Ti2HfCN2(1 1 0) (space group I4/mmm, No. 139), thickness t = 6.6 Å by revPBE → workfunction 2.7 eV
Pt2AuAg (space group C2/m), (010) surface, 4.2 Å film by LDA → workfunction 5.2 eV
ZrB2, (11-20)-oriented film, thickness ≈ 9 Å, Nb substituted for the outermost Zr by LDA → workfunction 5.0 eV
CoRuAl2(1 1 0) (space group P4/mmm, No. 123), thickness t = 6.2 Å by PBEsol → workfunction 4.9 eV
ordered W0.5Mo0.5Ni2(1 0 0) (space group C2/m, No. 12), thickness t = 7.6 Å by PBEsol → workfunction 5.3 eV
HfGa(11-20) (space group P-6m2, No. 187), thickness t = 10.9 Å by PBE → workfunction 3.2 eV
V2CN(1 1 0) (space group P4/mmm, No. 123), thickness t = 6.2 Å by r2SCAN → workfunction 4.0 eV
ordered Mg0.5Hg0.5S(1 1 0) (space group P4/mmm, No. 123), thickness t = 13.6 Å by PBEsol → workfunction 4.9 eV
orthorhombic FeB4(0 1 0), thickness t = 7.9 Å by PBEsol → workfunction 5.8 eV
C14 Laves phase ZrRe2(10-10), thickness t = 4.6 Å by r2SCAN → workfunction 3.9 eV
VTaO4 (space group Cmmm), (100) surface, 13.2 Å film by r2SCAN → workfunction 4.6 eV
TaWO4(0 1 0) (space group Cmmm, No. 65), thickness t = 7.1 Å by LDA → workfunction 5.6 eV
InSbSeTe2 (space group R3m, No. 160), 2D form, 3-layer stack by LDA (remark: doubtful) → workfunction 4.6 eV
MoPt2-type VPt2(0 1 0), thickness t = 9.6 Å by PBE → workfunction 4.8 eV
B20 CoSi (space group P213), (001) surface, 4.4 Å film by PBE → workfunction 4.5 eV [experimental value: CoSi (P213): work function 4.87 eV (polycrystal)]
TiNbSiGe (space group Cm), (010) surface, 5.4 Å film by WC → workfunction 4.3 eV
ordered Sn0.5Ge0.5, (100)-oriented film, ≈11-Å-thick layer by r2SCAN → workfunction 4.4 eV
CoCu2(1 1 0) (space group I4/mmm, No. 139), thickness t = 3.5 Å by revPBE → workfunction 4.4 eV
WMoSi2 (space group P-3m1), (10-10) surface, 5.4 Å film by r2SCAN+rVV10 → workfunction 4.7 eV
PtTe (space group R-3m, No. 166), 2D form, 2-layer stack by rev-vdW-DF2 → workfunction 4.8 eV
Ag2NiSn(1 0 0) (space group Pmn2_1, No. 31), thickness t = 6.8 Å by PBEsol → workfunction 4.7 eV
Ti2CN (space group P-3m1), (10-10) surface, 5.2 Å film by r2SCAN → workfunction 2.9 eV
Mo, (110)-oriented film, ≈9-Å-thick layer by PBE → workfunction 4.6 eV
AgCuNiSn, (110)-oriented film, thickness ≈ 9 Å, Sb substituted for the outermost Sn by PBE → workfunction 4.3 eV